Computed values

La3CuO6 (#10) by vdW-DF2 => computed smallest direct gap 0.748 eV
Hf2VCr2N5 (#160) by DFT-PBEsol (remark: doubtful: the cells may differ in a second way, such as a distortion that only some of them made, so their differences needn't come from the stated change) => magnetic moment 0.13 μB/atom